r²SCAN+D3(BJ)-ATM gives Cl(Se) in Ag₂BeGeSe₄ in I-4, No. 82 (substituted fraction x = 1/16) a total spin moment ms of the cell of 1 μ_B and a max. atomic spin moment ms of 0.225 μ_B.
DFT-LDA gives neutral V(Ga) (site 2 of 2) in InGa₂Al₃P₆ (indium gallium aluminum phosphide) in P3m1, No. 156 (cell size N_atoms = 48) (remark: doubtful: the moment doesn't fit the electron count, so bands are partly filled on this k-mesh) a total spin moment ms of the cell of 1.146 μ_B and a max. atomic spin moment ms of 0.554 μ_B.
r²SCAN+rVV10 predicts that Ga substituting for Sn in SnTiO3 in P-1 (1 in 6) has a total spin moment ms of the cell of 1 μ_B and a max. atomic spin moment ms of 0.164 μ_B.
rVV10 gives Sn₁₂Ti₃S₁₅P₂Se₁₃ in Cm, No. 8 (distant dopant pair) (remark: doubtful: the moment doesn't fit the electron count, so bands are partly filled on this k-mesh) a total spin moment ms of the cell of 0.747 μ_B and a max. atomic spin moment ms of 0.104 μ_B.